Calculated properties

Crystal; Space group; System; Method; Remark; Isotropic ⁹¹Zr hyperfine coupling a [MHz]
monoclinic ZrO2; P21/c; Ga on Zr's site next to Ta on Zr's site, charge +1, spin 1/2, about C1 symmetry, nucleus: Zr with 7 O at 2.04 to 2.27 Å, 2.27 Å from the atom with the most spin; PBEsol on HSE06 geometries; "a lower, rearranged state exists; the isotropic part is numerically unsure by about 3 MHz; the isotropic part lacks core polarization"; 8.25